With DFT-LDA, we obtain for Mo4SSe5Te2 (space group P3m1) (P3m1 order with 15% unlike pairs) (remark: doubtful: it includes the strain energy of another functional's geometry) a configurational energy relative to the ordered P3m1 structure containing 12% unlike pairs of 3.871 meV per atom.